First-principles data

[LAK on r²SCAN geometries] a-InGaZnO4 at a low density of 4.75 g/cm³, O atom (bonded to 1 Ga and 2 Zn; 3.29 Å from the defect) at an O vacancy holding one H (charge +1; as H on metal; the missing O was bonded to 1 In and 3 Zn; nearest metals Zn at 1.9 Å, In at 1.9 Å, Zn at 2.0 Å, Zn at 3.1 Å and Zn at 3.2 Å) (remark: such values missed their lab check; a learned potential made the glass): quadrupole coupling C_Q of ¹⁷O = 4.33 MHz